Simulation summary

4H-SiC [P63mc], Cl on C's site next to P on C's site, 4H polytype, charge -1, spin 1/2, on the hexagonal site of C and the quasi-cubic site of C, about C1 symmetry, nucleus: P with 4 Si at 2.10 to 2.15 Å, part of the defect, 4.85 Å from the atom with the most spin by PBEsol on HSE06 geometries (remark: probably depends on the cell's size) => local spin population from Voronoi analysis 0.000 electrons
diamond cubic Si [Fd-3m], Se on Si's site next to interstitial Cl, charge 0, spin 1/2, about Cs symmetry, nucleus: Si with 4 Si at 2.35 to 2.37 Å, 5.82 Å from the atom with the most spin, mean of 2 alike by HSE06 (remark: probably depends on the cell's size; sensitive to the k-mesh) => local spin population from Voronoi analysis 0.007 electrons, integrated s spin density inside the atomic PAW sphere 0.002 electrons, integrated p spin density inside the atomic PAW sphere 0.001 electrons
alpha-quartz SiO$_2$ [P3$_2$21], B-for-Si substitution next to the Li interstitial, charge -1, spin 1/2, about C1 symmetry, nucleus: Si with 4 O at 1.66 to 1.75 Å and 1 Li at 2.60 Å, with the most spin by r2SCAN on HSE06 geometries (remark: this charge is never the stable one) => local spin population from Voronoi analysis 0.400 electrons
C [Fd$\bar{3}$m], substitutional N atom next to a substitutional Sn atom, charge 0, spin 1/2, about Cs symmetry, nucleus: C with 4 C at 1.53 to 1.54 Å, 3.72 Å from the atom with the most spin, mean of 2 alike by r2SCAN on HSE06 geometries => local spin population from Voronoi analysis 0.011 electrons
cubic GaAs, B-for-Ga substitution next to an O-for-As substitution, charge 0, spin 1/2, about C3v symmetry, nucleus: Ga with 4 As at 2.45 to 2.47 Å, 3.61 Å from the atom with the most spin, mean of 3 alike by PBEsol on HSE06 geometries (remark: this charge is never the stable one) => local spin population from Voronoi analysis 0.035 electrons
monoclinic HfO$_2$, F-for-O substitution next to an Y-for-Hf substitution, charge +1, spin 1/2, on the O site with 3 Hf at a mean 2.08 Å, about C1 symmetry, nucleus: Hf with 7 O at 2.04 to 2.24 Å, 2.15 Å from the atom with the most spin by r2SCAN on HSE06 geometries => local spin population from Voronoi analysis -0.012 electrons
β-Ga$_2$O$_3$, Pt-for-Ga substitution, charge 0, spin 1/2, on the Ga site with 6 O at a mean 2.00 Å, about C1 symmetry, nucleus: Ga with 6 O at 1.94 to 2.06 Å, 3.1 Å from the atom with the most spin by PBEsol on HSE06 geometries => local spin population from Voronoi analysis 0.000 electrons
alpha-Al$_2$O$_3$, Ga-for-Al substitution next to an Y-for-Al substitution, charge +1, spin 1/2, about C1 symmetry, nucleus: Y with 8 O at 2.07 to 3.07 Å, part of the defect, 4.24 Å from the atom with the most spin by DD-PBE0 on HSE06 geometries => local spin population from Voronoi analysis 0.004 electrons
monoclinic ZrO$_2$, Cl-for-O substitution next to a Hf-for-Zr substitution, charge 0, spin 1/2, on the O site with 3 Zr at a mean 2.09 Å, about C1 symmetry, nucleus: Cl with 1 Hf at 2.42 Å, 2 Zr at 2.44 to 2.59 Å and 3 O at 2.65 to 2.70 Å, part of the defect, 2.44 Å from the atom with the most spin by r2SCAN on HSE06 geometries => local spin population from Voronoi analysis 0.013 electrons
c-In$_2$O$_3$, Al-for-In substitution next to a Zn-for-In substitution, charge 0, spin 1/2, on the In site with 6 O at a mean 2.18 Å and the In site with 6 O at a mean 2.19 Å, about C1 symmetry, nucleus: In with 6 O at 2.13 to 2.27 Å, 4.89 Å from the atom with the most spin by HSE06 (remark: a lower, rearranged state exists) => local spin population from Voronoi analysis 0.000 electrons, integrated s spin density inside the atomic PAW sphere -0.001 electrons, d-orbital spin population in the atom's PAW sphere 0.001 electrons
cassiterite (SnO$_2$), Nb-for-Sn substitution next to a Zn-for-Sn substitution, charge 0, spin 1/2, about Cs symmetry, nucleus: Sn with 6 O at 2.01 to 2.14 Å, 2.14 Å from the atom with the most spin by PBEsol on HSE06 geometries => local spin population from Voronoi analysis -0.005 electrons
zinc-blende Si$_{0.5}$Ge$_{0.5}$ [F$\bar{4}$3m], Au-for-Si substitution, an ordered alloy, charge +1, spin 1, about C1 symmetry, nucleus: Si with 4 Ge at 2.39 to 2.40 Å, 3.96 Å from the atom with the most spin by r2SCAN on HSE06 geometries (remark: the ground state is unsure) => local spin population from Voronoi analysis 0.037 electrons
beta-Si$_3$N$_4$, B-for-Si substitution next to a Ge-for-Si substitution, charge 0, spin 1/2, about Cs symmetry, nucleus: Si with 4 N at 1.72 to 1.74 Å, 3.5 Å from the atom with the most spin, mean of 2 alike by HSE06 => local spin population from Voronoi analysis 0.000 electrons, integrated p spin density inside the atomic PAW sphere -0.001 electrons, d-orbital spin population in the atom's PAW sphere 0.001 electrons
zircon-type HfSiO$_4$, Ti-for-Hf substitution, charge -1, spin 1/2, about D2d symmetry, nucleus: Si with 4 O at 1.61 to 1.63 Å, 3.6 Å from the atom with the most spin, mean of 4 alike by HSE06 => local spin population from Voronoi analysis 0.002 electrons, d-orbital spin population in the atom's PAW sphere 0.001 electrons
wurtzite AlN [P6$_3$mc], Hf-for-Al substitution next to a Si-for-Al substitution, charge +1, spin 1/2, about C1 symmetry, nucleus: Hf with 5 N at 2.02 to 2.76 Å, part of the defect and with the most spin by PBEsol on HSE06 geometries (remark: sensitive to the k-mesh) => local spin population from Voronoi analysis 0.402 electrons
Ge-I, substitutional Sb atom next to a monovacancy, at the measured lattice, charge -2, spin 1/2, about Cs symmetry, nucleus: Ge with 3 Ge at 2.48 to 2.53 Å, with the most spin, mean of 2 alike by r2SCAN on HSE06 geometries (remark: probably depends on the cell's size) => local spin population from Voronoi analysis 0.142 electrons
A-type La$_2$O$_3$, Y-for-La substitution next to an O vacancy defect, charge -1, spin 1/2, on the O site with 6 La at a mean 2.73 Å, about C1 symmetry, nucleus: La with 7 O at 2.31 to 2.77 Å, 3.96 Å from the atom with the most spin by HSE06 (remark: this charge is never the stable one; the defect's images may have set the spin's place) => local spin population from Voronoi analysis 0.006 electrons, d-orbital spin population in the atom's PAW sphere 0.003 electrons, f-electron spin density integrated over the atomic PAW sphere 0.002 electrons
zircon (ZrSiO$_4$), La-for-Zr substitution next to the H interstitial, charge +1, spin 1/2, about C1 symmetry, nucleus: La with 8 O at 2.29 to 2.58 Å, part of the defect, 2.58 Å from the atom with the most spin by r2SCAN on HSE06 geometries (remark: this charge is never the stable one) => local spin population from Voronoi analysis 0.008 electrons
wurtzite ZnO [P6$_3$mc], Al-for-Zn substitution next to a Cu-for-Zn substitution, charge +1, spin 1/2, about Cs symmetry, nucleus: Cu with 4 O at 1.92 to 2.18 Å, part of the defect and with the most spin by r2SCAN on HSE06 geometries => local spin population from Voronoi analysis 0.680 electrons
wurtzite GaN [P6$_3$mc], Re-for-Ga substitution, charge +1, spin 1/2, about Cs symmetry, nucleus: Re with 4 N at 1.93 to 2.04 Å, part of the defect and with the most spin by r2SCAN on HSE06 geometries => local spin population from Voronoi analysis 0.712 electrons
ordered Hf$_{0.5}$Zr$_{0.5}$O$_2$ [Pc], F-for-O substitution next to a La-for-Hf substitution, polar orthorhombic phase, Hf and Zr in alternate (001) planes, charge +1, spin 1/2, on the O site with 1 Hf and 2 Zr at a mean 2.11 Å, about C1 symmetry, nucleus: Hf with 7 O at 2.02 to 2.27 Å, 2.1 Å from the atom with the most spin by DD-PBE0 on HSE06 geometries (remark: a lower, rearranged state exists) => local spin population from Voronoi analysis -0.012 electrons
zinc-blende GaP [F-43m], Cd on Ga's site next to Cd on Ga's site, charge -1, spin 1/2, about C2v symmetry, nucleus: P with 4 Ga at 2.35 to 2.36 Å, 3.74 Å from the atom with the most spin, mean of 4 alike by HSE06 => local spin population from Voronoi analysis 0.018 electrons, integrated s spin density inside the atomic PAW sphere 0.001 electrons, integrated p spin density inside the atomic PAW sphere 0.012 electrons
anatase TiO$_2$, Cr-for-Ti substitution, charge 0, spin 1, about C2v symmetry, nucleus: Cr with 6 O at 1.77 to 2.06 Å, part of the defect and with the most spin by r2SCAN on HSE06 geometries => local spin population from Voronoi analysis 1.943 electrons
α-quartz GeO2 [P3121], F on O's site next to F on O's site, charge +1, spin 1/2, about C1 symmetry, nucleus: F with 1 Ge at 1.72 Å, part of the defect, 3.2 Å from the atom with the most spin by HSE06 (remark: this charge is never the stable one) => local spin population from Voronoi analysis 0.000 electrons
cubic Y$_2$O$_3$ [Ia$\bar{3}$], Ca-for-Y substitution next to a N-for-O substitution, charge +1, spin 1/2, on the Y site with 6 O at a mean 2.28 Å, about C1 symmetry, nucleus: Y with 5 O at 2.21 to 2.33 Å and 1 N at 2.61 Å, 2.61 Å from the atom with the most spin by HSE06 => local spin population from Voronoi analysis 0.015 electrons, integrated s spin density inside the atomic PAW sphere 0.001 electrons, integrated p spin density inside the atomic PAW sphere 0.010 electrons, d-orbital spin population in the atom's PAW sphere 0.011 electrons, f-electron spin density integrated over the atomic PAW sphere 0.003 electrons
cubic BN, C-for-B substitution next to a B vacancy defect, charge +1, spin 3/2, about Cs symmetry, nucleus: C with 4 N at 1.45 to 1.52 Å, part of the defect, 4.08 Å from the atom with the most spin by r2SCAN on HSE06 geometries => local spin population from Voronoi analysis -0.007 electrons